Calculated properties

Calculations on an ordered alloy formed by replacing 1 out of every 8 N atoms with Sb in Al1 N1 (P6₃mc, no. 186) (wurtzite, charge-neutral Al₈N₇Sb supercell, space group P3m1, uniaxial tension along [0001], other stress components relaxed) with r²SCAN yield a d(Al–N) of the most stretched bond at tensile strain ε = 0% of 1.990 Å, a d(Al–N) of the most stretched bond at tensile strain ε = 1% of 2.007 Å, a d(Al–N) of the most stretched bond at tensile strain ε = 2.5% of 2.034 Å, a d(Al–N) of the most stretched bond at tensile strain ε = 5% of 2.097 Å, a d(Al–N) of the most stretched bond at tensile strain ε = 7.5% of 2.191 Å and a d(Al–N) of the most stretched bond at tensile strain ε = 8.8% of 2.278 Å.